First-principles data

crystal & space group & theory & remark & highest Γ-point phonon frequency [cm-1] \\
\hline
SrTe3 (strontium telluride) & P-421m, tetragonal & vdW-DF3-opt2 & without LO-TO splitting & 154 \\